Simulation summary

[r2SCAN] CdTe (cadmium telluride) (F-43m), in compression along [100], other stresses relaxed (remark: past the first instability in r2SCAN): bond distance r_Cd–Te (bond stretched most by the load, compressive strain 30%) = 2.854 Å